FE Hf0.5Zr0.5O2(111) (Pca2_1) between (111)-oriented rhodium plates with no voltage across them, 6 cation planes thick, ordered alloy, fcc Rh strained to fit the film, abrupt single-domain model, polarization counted from cubic fluorite, with 1/2 H added for each outermost cation at its top interface, polarized away from the top interface; r2SCAN+rVV10 (remark: not checked against measurements); out-of-plane polarisation at the film centre normalised to the bulk value: 101 %